Computed values

PBEsol run on Ti3Au5 (P4/mmm), (110) surface, 4.8 Å film finished: work function = 4.7 eV
r²SCAN run on IrNiGe2 (Pmc21), (110) surface, 9.1 Å film finished: work function = 4.6 eV
r2SCAN+SOC run on Cu2I3 (Cc), (010) surface, 12.3 Å film finished: work function = 5.8 eV
PBEsol run on Al6Cu3Sr2, film with its surfaces parallel to the (10-10) planes, about 13 Å thick (on the ordered crystal's own axes), with Au for the outermost Cu finished: work function = 3.3 eV
PBEsol run on CoFe7 (I4/mmm, tetragonal), (100) surface plane, 9.9 Å film finished: work function = 5.0 eV
r²SCAN run on Au2Ag3 (Immm), (001) surface, 7.2 Å film finished: work function = 4.1 eV
LDA run on Cu2NiCo (R3m, rhombohedral), (11-20) surface plane, 3.7 Å film finished: work function = 4.4 eV
PBEsol run on AgCeGe, film with its surfaces parallel to the (11-20) planes, about 9 Å thick, with Gd for the outermost Ce finished: work function = 3.9 eV
r²SCAN run on SnZrScC (P6_3mc, hexagonal), (11-20) surface plane, 8.3 Å film finished: work function = 3.3 eV
r2SCAN+rVV10 run on Cr8W (I4/mmm, tetragonal), (110) surface plane, 18.2 Å film finished: work function = 4.9 eV
r2SCAN+rVV10 run on RhMn3Te8 (R-3m), sheet, 2 layers finished: work function = 5.0 eV
r²SCAN run on NbTaTi3, film with its surfaces parallel to the (110) planes, about 10 Å thick (on the ordered crystal's own axes) finished: work function = 3.6 eV